DFT results

- reactant complex of the gas-phase protolysis Al(CH3CH(CH3)O)(CH3)2 + HCOOH → Al(CH3CH(CH3)O)(HCOO)(CH3) + CH4, singlet state: ωB97X-D3(BJ) Al-C distance (bond that the reaction breaks) 2.00 Å, Al-C Mayer bond order (bond that the reaction breaks) 0.95, H-O distance (bond that the reaction breaks) 0.99 Å, H-O Mayer bond order (bond that the reaction breaks) 0.88, Al-O distance (bond that the reaction forms) 2.00 Å, Al-O Mayer bond order (bond that the reaction forms) 0.45
- RuAl(110) (clean surface), O atom (bonded to W, and to Al and Ru of the surface) of intact adsorbed WOCl4, coverage 1.00 × 10¹⁴ cm⁻²: RPBE ΔSCF on r2SCAN+rVV10 geometries (remark: not checked against measurements; at best metastable, as a reacted form is lower) core-level O 1s binding-energy shift (relative to O bonded to W in gaseous WOCl4, after adding the adsorbate-free surface's work function) -3.27 eV
- antiparallel PtSe2/HfSe2 heterobilayer with AbC BaC stacking (PtSe2 on top), stacking sequence read from the bottom up, capital letters denote anions, lattice-matched by strain: HSE06 on r2SCAN+rVV10 geometries (remark: not checked against measurements) valence band maximum relative to the vacuum above (at Γ) -6.130 eV, share of the valence band maximum on layer 1 from the bottom 57 %, share of the valence band maximum on layer 2 from the bottom 43 %, conduction band minimum relative to the vacuum above (at M) -5.011 eV, share of the conduction band minimum on layer 1 from the bottom 99 %, share of the conduction band minimum on layer 2 from the bottom 1 %
- detachment of CH3C(O)CHC(CH2)O from the Pt adatom of Pt(CH3C(O)CHC(CH2)O)* on Pt(111), with CH3C(O)CHC(CH2)O remaining on the surface: harmonic transition-state theory on optB88-vdW//rev-vdW-DF2 (remark: the same calculation in rev-vdW-DF2 missed its lab check on barriers) log10 of the forward rate constant in s⁻¹ (200 °C) 3.1, log10 of the forward rate constant in s⁻¹ (300 °C) 5.0, log10 of the forward rate constant in s⁻¹ (400 °C) 6.3, log10 of the backward rate constant in s⁻¹ (300 °C, per site at unit coverages) 9.8
- Ge, substitutional C (C_Ge), BTE-RTA at 300 K, neutral defect density of 1e20 cm^-3: HSE06 (partly with r2SCAN force constants) + T-matrix and Boltzmann transport (remark: the same calculation in r2SCAN missed its lab check) phonon frequency (below which 50% of the heat is carried) 1.2 THz, phonon mean free path (below which 50% of the heat is carried) 760 nm
- a free-standing (111) film of 5 cation layers cut from cubic P-43m ZrO2, in-plane lattice relaxed, with areas as cut, bare, held to its symmetry: r2SCAN+rVV10 (remark: not checked against measurements; keeps its phase only while its symmetry is held) spacing between cation layers 1 and 2 (counted from the face with the higher vacuum level) 2.992 Å, spacing between cation layers 2 and 3 (counted from the face with the higher vacuum level) 3.051 Å, spacing between cation layers 3 and 4 (counted from the face with the higher vacuum level) 3.049 Å, spacing between cation layers 4 and 5 (counted from the face with the higher vacuum level) 2.999 Å
- Si(110), with one H on each top Si atom, etch step (*Si)(*SiH)SiF2 + HF(g) + NH3(g) → (*Si)SiF3 + *SiH2 + NH3(g) (HF breaking the Si-Si chain bond, with NH3 as the proton's relay; once the site has reacted with 1 HF), 1.25 nm² cell: HSE06-D3(BJ)//r2SCAN+rVV10 with a ωB97M-V cluster correction (remark: r2SCAN+rVV10 missed its lab check on barriers) activation barrier (from an intermediate) 0.82 eV, transition-state energy (relative to the separated reactants) 0.03 eV, reverse barrier (from the adsorbed products) 1.23 eV, overall barrier (largest rise from any state to a later one, desorption included) 0.90 eV
- product complex for the gas-phase ligand-exchange reaction IrCl(CO)3 + BH3 → IrH(CO)3 + BH2Cl, singlet state: ωB97X-D3(BJ) entropy at 298 K and 1 bar relative to the separated reactants -146.8 J/(mol K), Ir-B distance (additional bond between the two reactants) 2.27 Å, Ir-B Mayer bond order (additional bond between the two reactants) 0.23, Ir-H distance (additional bond between the two reactants) 1.84 Å, Ir-H Mayer bond order (additional bond between the two reactants) 0.30, total Hirshfeld charge on the first reactant's atoms 0.16 e
- a free-standing (100) film of 7 cation layers cut from rock salt (Fm-3m) MgO, 3×3 cell, bare, doped with 1 Ca for Mg per 79 Å² cell, dopants in the middle layers: LDA on r2SCAN+rVV10 geometries (remark: not checked against measurements) solution energy (taking up rock-salt CaO and giving off rock-salt MgO) 0.835 eV per Ca, magnitude of the change on doping in the vacuum-level step 0.00 eV
- 3C-SiC [F-43m], vanadium dopant on a C site: r2SCAN meta-GGA distance from the V atom to its nearest neighbour, C (charge +3) 2.01 Å, displacement of the V atom from the lattice site (charge +3) 1.52 Å, distance from the V atom to its nearest neighbour, C (charge +2) 2.03 Å, displacement of the V atom from the lattice site (charge +2) 1.47 Å, distance from the V atom to its nearest neighbour, C (charge +1) 2.13 Å, displacement of the V atom from the lattice site (charge +1) 1.31 Å
- a-HfO2 with a surface OH coverage of 6.7 per nm², reaction O-H* + Hf(NEtMe)4 → O-Hf(NEtMe)3* + HNEtMe (Hf(NEtMe)4 = tetrakis(ethylmethylamido)hafnium) at a full inhibitor layer of acetic acid (bound by AcOH + OH* → C2H3O2* + H2O; 6.7 per nm²), less one molecule per cell,, cell footprint 1.19 nm²: r2SCAN+rVV10 (remark: not checked against measurements; a surface atom is drawn up, over an unknown barrier; crowded by its periodic images; from a constrained structure, not a true saddle; one patch of a glass that a learned potential made; the true top may be higher) activation barrier (from the adsorbed state) 0.94 eV
- pristine rutile SnO2(110), reaction Sn* + 2 Ga(CH3)3(g) → [2 Ga in Sn's place, with 2 CH3 adsorbed]* + Sn(CH3)4(g) at a top Sn atom (originally bonded to 5 O), simulation cell with a 1.29 nm² cross-section parallel to the surface: rev-vdW-DF2//r2SCAN+rVV10 (remark: not checked against measurements; a state may be metastable; sensitive to the slab's thickness) reaction energy of the conversion -3.63 eV
- α-quartz GeO2 [P3121], B on Ge's site, charge +1, spin 1, about C1 symmetry, nucleus: O with 1 B at 1.44 Å and 1 Ge at 1.81 Å, 2.41 Å from the atom with the most spin: r2SCAN on HSE06 geometries (remark: a lower, rearranged state exists; in a test radical the isotropic part was over 25% off the all-electron value) isotropic ¹⁷O hyperfine coupling a -25.0 MHz, axial ¹⁷O hyperfine coupling b (A∥ = a + 2b) -23.8 MHz
- amorphous SiOCN containing 11 atomic percent hydrogen (modeled as Si40O40N18C10H14), reaction Si-O + H2 → Si-H + H-O of one molecule with one Si-O bond, one representative site, d(Si–O) = 1.63 Å, ∠Si–O–Si = 160°, attacked Si bound to 3 O + 1 C, leaving O to 2 Si: transition-state theory on r2SCAN+rVV10 (remark: not checked against measurements; the glass is a bond-switching model; may be several orders of magnitude too high; no tunnelling or back reaction) log10 of the rate constant in s⁻¹ (once the molecule is beside the bond, 25 °C) -33.9, log10 of the rate per bond in s⁻¹ (in equilibrium with the gas at 1 bar, 25 °C) -44.1
- COH* → CO* + H* on Ir(111): harmonic transition-state theory on RPBE//rev-vdW-DF2 log10 of the forward rate constant in s⁻¹ (200 °C) 2.3, log10 of the forward rate constant in s⁻¹ (300 °C) 4.2, log10 of the forward rate constant in s⁻¹ (400 °C) 5.4, log10 of the backward rate constant in s⁻¹ (300 °C, per site at unit coverages) -4.6
- a-SiO2 with a surface OH coverage of 4.1 per nm², reaction O-H* + PCl3 → O-PCl2* + HCl, cell footprint 1.45 nm²: r2SCAN+rVV10 (remark: one patch of a glass that a learned potential made; the slab has a lower form) Bader charge of the reacting P atom at the transition state 1.51 e, Bader charge of the reacting Cl atom at the transition state -0.54 e
- cubic V [Im-3m]: r2SCAN + Boltzmann transport (remark: the phonons aren't converged; the mean free path is too short for Boltzmann transport to be reliable) electron mean free path at 295 K, as ρλ over the phonon-limited resistivity 1.20 nm, current-weighted electron mean free path at 295 K 1.39 nm
- gas-phase reaction Al(CH3CH(CH2)CH3)2(EtCp) → AlH(CH3CH(CH2)CH3)(EtCp) + CH3C(CH2)CH3: RPBE//PBE0-D3(BJ) (remark: the same calculation in ωB97M-V missed its lab check) reaction enthalpy at 298 K 46.9 kJ/mol
- reaction SnH2F(g) + e⁻ → SnHF⁻(g) + H(g): ωB97M-V//ωB97X-D3(BJ) (remark: not checked against measurements) thermochemical threshold energy at 0 K 0.41 eV
- GaN, Ga-site vacancy (V_Ga), M_tot = 1 μ_B at q = -2, M_tot = 0 μ_B at q = -3: HSE06 hybrid DFT (remark: such energies were too low in their lab check) vertical emission energy if radiative (electron capture at charge -2) 0.36 eV, vertical photoionization energy (electron release from charge -3) 1.56 eV, vertical emission energy if radiative (hole capture at charge -3) 1.65 eV, vertical photoionization energy (hole release from charge -2) 2.85 eV
- N dopant at the O site of amorphous In-Zn-O with cation ratio In:Zn = 2:1, O site, originally CN = 4 with r(O–Zn) = 1.94, 2.03 Å and r(O–In) = 2.19, 2.20 Å, EC − EF = 0, w.r.t. ½N2 and ½O2: DD-PBE0 (remark: a learned potential made the glass; not checked against measurements, and a related check on crystals missed; one site in one model) formation energy (charge +1) 5.50 eV, formation energy (charge -1) 3.97 eV
- zinc-blende AlAs [F-43m], Cr on Al's site, in the growth that favours it most, with chemical potentials relative to the elements of -0.02 eV for Cr and -0.48 eV for Al: r2SCAN with HSE06 band edges (remark: not checked against measurements) formation energy with Fermi level at valence band top (charge +1) 0.89 eV, formation energy with Fermi level at valence band top (charge 0) 1.44 eV, formation energy with Fermi level at valence band top (charge -1) 2.76 eV, formation energy with Fermi level at valence band top (charge -2) 4.90 eV, formation energy with Fermi level in mid gap 1.44 eV
- perovskite BaZrO3, (110) film at +2% biaxial strain, space group Ibam, pseudocubic axes a ≤ b: PBEsol on r2SCAN+rVV10 geometries (remark: not checked against measurements) mean Born effective charge of Ba along a 2.73 e, mean Born effective charge of Ba along b 2.73 e, mean Born effective charge of Ba along c 2.74 e, mean Born effective charge of Zr along a 6.17 e, mean Born effective charge of Zr along b 6.17 e, mean Born effective charge of Zr along c 5.99 e
- reaction HfF3(OH)(g) + e⁻ → HfF2(OH)⁻(g) + F(g): CCSD(T)//ωB97X-D3(BJ) (remark: not checked against measurements) thermochemical threshold energy at 0 K 5.91 eV
- Si40C44H60 model of a-SiC:H at 42 at% H, one CO2 molecule, closest guest–host pair O···H at 1.92 Å, in one cell's bottleneck centred 1.55 Å from the nearest atom of the glass without the guest: r2SCAN+rVV10 (remark: the glass is a bond-switching model; for the intact gas, which may also react with the glass) length of the hop over the barrier 2.5 Å, largest net move of an atom of the glass in the hop over the barrier 0.6 Å, barrier of that single hop from its shallower side (at coarser settings) 0.29 eV, barrier of that single hop from its deeper side (at coarser settings) 1.69 eV
- a-InGaO (In:Ga = 2:1), O atom (bonded to 3 In and 1 Ga; to 2 In and 1 Ga without the defect; 2.71 Å from the defect) at an O vacancy holding one H (charge -1; as H on metal; the missing O was bonded to 3 In and 1 Ga; nearest metals In at 1.7 Å, Ga at 2.2 Å, In at 2.2 Å, Ga at 2.5 Å and Ga at 3.5 Å): r2SCAN meta-GGA (remark: such values missed their lab check; a learned potential made the glass; metals trap two of the electrons, and in HSE06 such forms are almost never as stable as charge +1; the sign means little, as η is near 1) quadrupole coupling C_Q of ¹⁷O 1.99 MHz, field-gradient asymmetry η 0.93
- freestanding (101)-oriented Hf0.5Zr0.5O2 thin film 8 cation layers thick, cut from the ferroelectric orthorhombic Pca2_1 phase, polarization along c, Hf and Zr on alternating planes, (1×2) surface cell of 74 Å² with 1 extra F⁻ on the positive side and 1 F on O sites on the negative side: r2SCAN+rVV10 (remark: not checked against measurements) effective coordination number in cation layer 7 (counted from the polarization's positive face) 6.4, effective coordination number in cation layer 8 (counted from the polarization's positive face) 5.2
- amorphous In-Ga-Zn oxide (In:Ga:Zn = 10:1:1), In atom (bonded to 5 O at 2.09 to 2.23 Å), defect-free, quenched sample 4: r2SCAN meta-GGA (remark: such values missed their lab check, which had only other elements; a learned potential made the glass; the sign means little, as η is near 1) quadrupole coupling C_Q of ¹¹⁵In 131 MHz, field-gradient asymmetry η 0.96
- the reaction Co(acac)2(g) + 2 SiH4(g) → CoSi2(s) + CH3CHCHC(CH3)O(g) + CH3CCH(g) + HCHO(g) + CO(g) + 3 H2(g) + H2O(g), acac: acetylacetonate: RPBE//rev-vdW-DF2 (remark: this method missed its lab check, putting depositions too far uphill) electronic reaction energy 1.71 eV, reaction free energy with each gas at 1 bar (200 °C) -2.09 eV, reaction free energy with each gas at 1 bar (300 °C) -2.82 eV, reaction free energy with each gas at 1 bar (400 °C) -3.56 eV
- layered Ruddlesden-Popper perovskite Sr3Ti2O7, (001) film at -2% biaxial strain, space group Ccce: DFT-LDA (remark: not checked against measurements) strain energy relative to the stress-free cell 123.6 meV per formula unit, mean in-plane stress (positive if tensile) -6.1 GPa
- B31 NiSi, P dopant on a Si site (P_Si): r2SCAN meta-GGA (remark: not checked against measurements) relaxation volume -0.1 Å³, slope of the formation energy with tensile biaxial strain in the (001) plane -9 meV/%, slope of the formation energy with tensile strain under uniaxial stress along [100] 1 meV/%
- In dangling bond (backed by two As and one O) with added F near the interface of HfO2 on In-terminated InAs(001), 0.2 Å beneath interface 1 in InAs, upper cation-terminated (001) InAs–HfO2 interface: r2SCAN meta-GGA (remark: one site in one model; the site was built around H, so may be tight; a lower structure may be missing; the passivant also bonds to other atoms; not checked against measurements) binding energy (positive if bound) relative to a free F atom (charge 0 before and after) 5.22 eV, binding energy (positive if bound) relative to a free F atom (Fermi level at the VBM of InAs) 4.49 eV, binding energy (positive if bound) relative to a free F atom (Fermi level at mid-gap of InAs) 4.49 eV, binding energy (positive if bound) relative to a free F atom (Fermi level at the CBM of InAs) 4.49 eV